## MoO(NH2)Cl2* rearrangement to MoO(HCl)(NH)Cl* over Mo/N-terminated β-Mo2N(001)
RPBE//rev-vdW-DF2 results
activation barrier from the adsorbed reactant: 2.48 eV

## decomposition of adsorbed cyclo[CH(SiCl3)CHCHCHCH] to adsorbed cyclo[CH(SiCl2)CHCHCHCH] and adsorbed Cl on Si-terminated IrSi(011) (cell axes b < a < c)
rev-vdW-DF2 results
remark: this method missed its lab check; the barrier may be too low, as DFT didn't follow the whole path
activation barrier from the adsorbed reactant: 1.49 eV
energy of the transition state relative to the gas-phase reactant: -0.34 eV

## CH3CH(CH3)OH* → CH3CH(CH2)OH* + H* on Mo(110)
rev-vdW-DF2 results
remark: this method missed its lab check
activation barrier from the adsorbed reactant: 0.69 eV
energy of the transition state relative to the gas-phase reactant: -0.34 eV

## dissociation of adsorbed SiHCl3 into SiCl3* and H* on Si-terminated NiSi2(111)
r2SCAN+rVV10//rev-vdW-DF2 results
remark: the same calculation in rev-vdW-DF2 missed its lab check
activation barrier from the adsorbed reactant: 0.61 eV
energy of the transition state relative to the gas-phase reactant: 0.20 eV

## the reaction CHCOH* → CCOH* + H* on Ru(10-15)
optB88-vdW//rev-vdW-DF2 results
remark: the same calculation in rev-vdW-DF2 missed its lab check
activation barrier from the adsorbed reactant: 0.21 eV
energy of the transition state relative to the gas-phase reactant: -3.44 eV

## MoI2(a) → MoI(a) + I(a) on the Si-terminated (112) face of the tetragonal polymorph of MoSi2
optB88-vdW//rev-vdW-DF2 results
remark: the same calculation in rev-vdW-DF2 missed its lab check
activation barrier from the adsorbed reactant: 0.35 eV

## the reaction COH* → CO* + H* on Al/Rh-terminated RhAl(110)
RPBE//rev-vdW-DF2 results
activation barrier from the adsorbed reactant: 0.88 eV

## SiO* → O* + Si* on Co/Si-terminated CoSi(100)
rev-vdW-DF2 results
remark: this method missed its lab check
activation barrier from the adsorbed reactant: 0.58 eV
energy of the transition state relative to the gas-phase reactant: -1.97 eV

## the reaction CH3C(CH3)O* → CH3CCH3* + O* on N/Ti-terminated TiN(100)
rev-vdW-DF2 results
remark: this method missed its lab check
activation barrier from the adsorbed reactant: 0.82 eV
energy of the transition state relative to the gas-phase reactant: -0.14 eV

## splitting of surface-bound AlCl3 into surface-bound AlCl2 and Cl on the Al/Ni-terminated (110) face of NiAl already carrying 12.8 adsorbed aluminum atoms per square nanometer, slab cell with a surface area of 0.94 nm²
r2SCAN+rVV10//rev-vdW-DF2 results
remark: the same calculation in rev-vdW-DF2 missed its lab check on clean surfaces' barriers; the barrier may be too high, as the path starts above the reactants' lowest state; the surface itself rearranges
activation barrier from the adsorbed reactant: 0.49 eV
energy of the transition state relative to the gas-phase reactant: -1.16 eV
energy of the transition state less that on the clean surface, both relative to the gas: 0.36 eV

## splitting of an adsorbed CCH2CH2C molecule into 2 CH2C adspecies on Ir(111)
RPBE//rev-vdW-DF2 results
activation barrier from the adsorbed reactant: 1.57 eV

## dissociation of adsorbed RuF5 into RuF4* and F* on Al-terminated RuAl(100)
RPBE//rev-vdW-DF2 results
remark: it probably has a faster way to split
activation barrier from the adsorbed reactant: 0.56 eV
energy of the transition state relative to the gas-phase reactant: -7.21 eV

## Al(CH3)2Cl(ads) → Al(CH3)2(ads) + Cl(ads) on Al-terminated θ-phase CuAl2(001)
optB88-vdW//rev-vdW-DF2 results
remark: the same calculation in rev-vdW-DF2 missed its lab check
activation barrier from the adsorbed reactant: 0.42 eV
energy of the transition state relative to the gas-phase reactant: -0.97 eV

## CHCHCH2O* → CCHCH2O* + H* on Co(0001)
RPBE//rev-vdW-DF2 results
activation barrier from the adsorbed reactant: 0.35 eV

## the reaction Cu(CH3C(O)CHC(CH2)O)* → Cu* + CH3C(O)CHC(CH2)O* on Cu(111)
optB88-vdW//rev-vdW-DF2 results
remark: the same calculation in rev-vdW-DF2 missed its lab check
activation barrier from the adsorbed reactant: 0.61 eV

## reaction Al(CH3CH(CH2)CH3)(CH3CH(CH3)O)* → Al(CH3CH(CH3)O)* + CH3CH(CH2)CH3* on Al-terminated Al3Ti(110)
r2SCAN+rVV10//rev-vdW-DF2 results
remark: the same calculation in rev-vdW-DF2 missed its lab check
activation barrier from the adsorbed reactant: 1.11 eV

## the reaction CNH2* → CNH* + H* on Al/Sc-terminated Al3Sc(111)
RPBE//rev-vdW-DF2 results
activation barrier from the adsorbed reactant: 1.15 eV

## the reaction COH* → OH* + C* on Al-terminated γ-TiAl(110)
rev-vdW-DF2 results
remark: this method missed its lab check
activation barrier from the adsorbed reactant: 0.07 eV

## acac transfer from adsorbed Al(acac)I2 to the Al/Ir-terminated IrAl(110) surface to leave adsorbed AlI2, acac: acetylacetonate
rev-vdW-DF2 results
remark: this method missed its lab check; the barrier may be far too high, as the path may not begin at the reactant's lowest pose; DFT didn't follow the whole path
activation barrier from the adsorbed reactant: 1.01 eV
energy of the transition state relative to the gas-phase reactant: -1.46 eV

## dissociation of adsorbed SiFCH3 into SiCH3* and F* on Si-terminated CoSi2(111)
r2SCAN+rVV10//rev-vdW-DF2 results
remark: the same calculation in rev-vdW-DF2 missed its lab check
activation barrier from the adsorbed reactant: 0.86 eV

## dissociation of adsorbed SiCl2F2 into adsorbed SiCl2F and adsorbed F on the Si-terminated (021) surface of C49-TiSi2 (indexed with a < c < b)
rev-vdW-DF2 results
remark: this method missed its lab check
activation barrier from the adsorbed reactant: 0.85 eV
energy of the transition state relative to the gas-phase reactant: 0.55 eV

## CH3N(CH2)CCHN(CH2)CH2* -> CH3N(CH)CCHN(CH2)CH2* + H* on δ-Ni2Si(100) with Ni termination, in the b < a < c setting
optB88-vdW//rev-vdW-DF2 results
remark: the same calculation in rev-vdW-DF2 missed its lab check
activation barrier from the adsorbed reactant: 0.62 eV

## dissociation of adsorbed CH3NCH2 into CH3NCH* and H* on Si-terminated Mo3Si(110)
rev-vdW-DF2 results
remark: this method missed its lab check
activation barrier from the adsorbed reactant: 0.78 eV
energy of the transition state relative to the gas-phase reactant: -0.90 eV

## elementary step H2* → 2H* on the Rh(211) surface
RPBE//rev-vdW-DF2 results
remark: it probably has a faster way to split
activation barrier from the adsorbed reactant: 0.02 eV
energy of the transition state relative to the gas-phase reactant: -0.36 eV